Simulation summary

Formula  Case  Theory  Remark  Result
aqueous [Ga(CH4N2S)(H2O)5]³⁺  octahedral, singlet, ligand bound by 1 S; ligand, in any protonation state: thiourea  ωB97M-V/SMD//B3LYP-D4 with no outer waters  -  Wiberg bond order from Ga to the ligand's S 0.74; lowest Wiberg bond order from Ga to water 0.37; highest Wiberg bond order from Ga to water 0.39
amorphous HfO2 surface at a coverage of 6.7 OH per nm²  surface Hf atom (bonded to 6 O, and to F of the adsorbate; 3.2 Å below the adsorbate-free surface's top heavy atom; one of 2 alike) beside intact adsorbed HfF4, at a coverage of 0.84/nm²  PBEsol ΔSCF on r2SCAN+rVV10 geometries  its lab check passed, but had no case like this; one small patch, and a learned potential made the glass; its calibration, in a metal, may not carry over; less sure for a transition metal in a compound  core-level Hf 4f7/2 binding energy (from the vacuum level of the adsorbate-free surface, calibrated to one measured line) 20.62 eV
Sc(MeCp)3 adsorbed on hydroxylated α-Al2O3(0001), with 15.3 bridging OH per nm²  molecular adsorption, coverage 0.73 nm⁻²  r2SCAN+rVV10  partly dissociated, with a bond stretched by over 18%  net Bader charge on the adsorbate -0.01 e; vacuum level shift on adsorption 0.16 eV
complexation equilibrium [Cu(H2O)4]⁺ + C6H4NO2⁻ ⇄ [Cu(C6H4NO2)(H2O)] + 3 H2O in water  ligand, in any protonation state: picolinate  ωB97M-V/SMD//B3LYP-D4 with no outer waters  this method missed its lab check; the method's mean absolute error on like measurements is 8.1 log units; a structure keeps a stray imaginary mode  log10 of the binding constant at 25 °C 11.2; standard Gibbs energy of reaction at 25 °C -64.1 kJ/mol
thin TiN layer, melted and quenched, on top of an hcp-Ru(10-10) surface  coverage 43 atoms/nm², average of 2 configurations, top two substrate layers 0.78 Å apart as cut, 92 Å² surface cell  r2SCAN  a learned potential made the layer  mean Ru-N bond length between added atoms and the substrate 2.10 Å; mean Ru-Ti bond length between added atoms and the substrate 2.90 Å
Si(001) surface with a 2×1 surface unit cell and Cl termination  reaction H2(g) + Cl* → H* + HCl(g) (exchange with a surface group; the two bonds swap partners) at a surface Ge atom next to Si, cell cross-section 2.36 nm² parallel to the surface  transition-state theory on HSE06-D3(BJ)//r2SCAN+rVV10  not checked against measurements; other bonds change too  log10 of the rate of crossing the barrier in s⁻¹ (from the gas at 1 Torr, per free site, 400 °C) -9.1; log10 of the rate of crossing the barrier in s⁻¹ (from the gas at 1 Torr, per free site, 600 °C) -6.1; log10 of the rate of crossing the barrier in s⁻¹ (from the gas at 1 Torr, per free site, 800 °C) -4.2; log10 of the rate of crossing the barrier in s⁻¹ (from the gas at 1 Torr, per free site, 1000 °C) -2.9
amorphous Si3N4 with 4.3 NH2 and 4.3 NH per nm²  reaction N-H* + HfCl4 → N-HfCl3* + HCl at a full inhibitor layer of benzenethiol (bound by PhSH + NH2* → C6H5S* + NH3; 3.4 per nm²), 1.16 nm² cell  r2SCAN+rVV10  one patch of a glass that a learned potential made; the slab has a lower form  reacting Hf-N distance at the transition state 2.06 Å; reacting N-H distance at the transition state (shorter of two) 1.49 Å; reacting N-H distance at the transition state (longer of two) 3.51 Å; reacting Hf-Cl distance at the transition state 3.90 Å; reacting H-Cl distance at the transition state 1.43 Å
gas-phase reaction Si(CH3)3(NHSi(CH3)3) + SiH(OSiH3)3 → Si(CH3)3(Si(OSiH3)3) + Si(CH3)3(NH2)  second reactant: a molecular model of a hydride; surface modeled: silica  r2SCAN-D4//ωB97X-D3(BJ)  not checked against measurements  reaction enthalpy at 298 K 80.5 kJ/mol
C_Si–H complex near the interface between SiO2 and the polar faces of 4H-SiC  5.8 Å deep in 4H-SiC, interface 1, Si-face (0001) 4H-SiC/SiO2  r2SCAN  one site in one model; the passivant doesn't stay bonded at the defect; not checked against measurements  binding energy (positive if bound) relative to a free H atom (charge +1 before and after) 3.52 eV; binding energy (positive if bound) relative to a free H atom (charge 0 before and after) 2.04 eV; binding energy (positive if bound) relative to a free H atom (Fermi level at the VBM of 4H-SiC) 3.16 eV; binding energy (positive if bound) relative to a free H atom (Fermi level at mid-gap of 4H-SiC) 2.04 eV
N-terminated ε-TaN(10-11) with an adsorbed layer of CO  1.12 nm² of surface per periodic cell  optB88-vdW//rev-vdW-DF2  not checked against measurements  mean adsorption energy per adsorbate (negative if bound) (0.9 per nm²) -1.94 eV; mean adsorption energy per adsorbate (negative if bound) (3.6 per nm²) -1.83 eV; mean adsorption energy per adsorbate (negative if bound) (5.4 per nm²) -1.61 eV; mean adsorption energy per adsorbate (negative if bound) (7.1 per nm²) -1.47 eV; mean adsorption energy per adsorbate (negative if bound) (8.9 per nm²) -1.32 eV; mean adsorption energy per adsorbate (negative if bound) (10.7 per nm²) -1.19 eV
[Ir(H2O)6]3+ cation in aqueous media  octahedral, S = 0  B3LYP-D4/C-PCM with no outer waters  -  bond length from Ir to water 2.060 Å
indium phosphide  V_{P}, charge 0, spin 1/2, about D2d symmetry, nucleus: P with 4 In at 2.56 Å, 6.54 Å from the atom with the most spin, mean of 8 alike  PBEsol on HSE06 geometries  this charge is never the stable one; a mean over unlike nuclei or directions; the isotropic part lacks core polarization; in a test radical the isotropic part was over 25% off the all-electron value  isotropic ³¹P hyperfine coupling a 21.1 MHz; axial ³¹P hyperfine coupling b (A∥ = a + 2b) 2.28 MHz